First-principles data

crystal; symmetry; theory; result
SrNi(PO4)2; C2/m; r²SCAN+U; "Pugh's ductility index (B/G) 1.50; longitudinal speed of sound 6.40 km s⁻¹; transverse speed of sound 3.81 km s⁻¹; mean acoustic wave velocity 4.22 km s⁻¹; Debye temperature θ_D 550 K; minimum lattice thermal conductivity κ_min 1.5 W/m-K"
C22H32Na2O16; P-1; r²SCAN+rVV10; "density of states effective mass for electrons 8.0 m0; CB effective density of states at 300 K 5.7e+20 per cm³; energy offset of the second conduction band from the first 0.09 eV; valence-band density-of-states effective mass 16 m0; VB effective density of states at 300 K 1.5e+21 per cm³; ΔE(VB1–VB2) 0.17 eV"
K2NiCr2Se6; C2/m; r²SCAN shifted to the HSE06 gap; "refractive index n for 589 nm light polarised nearly normal to the b–c plane 2.59; RI at 589 nm (along b) 2.87; n(589 nm) at 4° from c 2.69"
Ta6VW; I4/mmm; DFT-r2SCAN; "d ln M/d ln V 3.36; bulk modulus of elasticity 202 GPa"
Ba5PdAu4; P4/mmm; DFT-r2SCAN; "average Bader charge of Ba 1.22 e; average Bader charge of Pd -1.26 e; average Bader charge of Au -1.21 e"
ScRuIrGa; F-43m; DFT-r2SCAN; "CIE L* 75; CIELAB red-green coordinate a* -5; CIELAB b* 15; C*_ab 16"
ordered Cs0.25Rb0.75Au; R-3m; DFT-r2SCAN; "energy above the ground-state hull 24 meV/atom; atomisation energy per atom 2.39 eV/atom; calculated density 6.86 g cm⁻³; E_form (SOC) -0.251 eV/atom"
ScMgSn2; I4/mmm; DFT-r2SCAN; "real part of the dielectric function at 633 nm -3.5; imaginary part of the dielectric function at 633 nm 32"
LaPt4Ag; F-43m; DFT-r2SCAN; E_f -0.79 eV/atom
C12H19N3O2; P-1; r²SCAN+rVV10; "Pugh's ductility index (B/G) 1.67; longitudinal speed of sound 4.01 km s⁻¹; transverse speed of sound 2.31 km s⁻¹; mean acoustic wave velocity 2.57 km s⁻¹; Debye temperature θ_D 381 K; minimum lattice thermal conductivity κ_min 1.2 W/m-K"
PdPt9Zn2; P4/mmm; DFT-r2SCAN; "interband contribution to ε_2 at 3 eV 12; interband contribution to ε_2 at 5 eV 4.8"
KScNb6Cl18; R3; DFT-r2SCAN; "average Bader charge of K 0.90 e; average Bader charge of Sc 2.03 e; average Bader charge of Nb 1.39 e; average Bader charge of Cl -0.63 e"
Ba3Sn2Sb2; C2/m; r²SCAN+rVV10; "energy above the ground-state hull 31 meV/atom; atomisation energy per atom 3.72 eV/atom; calculated density 5.61 g cm⁻³; E_form (SOC) -0.984 eV/atom"
ZnGa3ON3; P1; DFT-r2SCAN; "average Bader charge of Zn 1.16 e; average Bader charge of Ga 1.69 e; average Bader charge of O -1.33 e; average Bader charge of N -1.63 e"
HfNbMo; Imma; DFT-r2SCAN; "interband contribution to ε_2 at 3 eV 19; interband contribution to ε_2 at 5 eV 9.0"
Pd4SnTe5; C2/m; r²SCAN+rVV10; "450 nm reflectance 56 %; 550 nm reflectance 60 %; 633 nm reflectance 60 %; 650 nm reflectance 60 %"